Crystal	Symmetry	Case	Functional	Remark	Surface formation energy [J m⁻²]
KBiO(SO4)	No. 2	(111) facet	r2SCAN	-	0.27
InHf3S6(0001)	No. 148	-	r2SCAN+rVV10	-	0.14
Sr12Ge3SiO8(110)	No. 137	-	r2SCAN	-	0.66
Al15GeTe8S16(111)	No. 8	-	r2SCAN+rVV10	perhaps lowered by a distortion	0.67
PtSbAs(110)	No. 198	-	r2SCAN+rVV10	-	1.52
MoCd8As15(-111)	No. 1	-	r2SCAN+rVV10	may be polar	0.57
Dy2NCl3(010)	No. 60	-	r2SCAN+rVV10	-	0.59
HfNi	Pnma	(102) surface, no spin	r2SCAN	-	2.09